DFT results

When CF3COOH adsorbed on Co(0001), with a full layer of H in fcc hollows (coverage 1.19 per nm², intact) is calculated with r2SCAN+rVV10 (remark: at best metastable, as a reacted form is lower in r2SCAN+rVV10), the closest-contact distance between adsorbate O and surface Co atoms not bonded to each other is 3.40 Å, the largest change in d(C–F) from the free to the adsorbed molecule is 0.004 Å, the largest change in d(C–O) from the free to the adsorbed molecule is 0.003 Å and the largest change in d(O–H) from the free to the adsorbed molecule is 0.003 Å.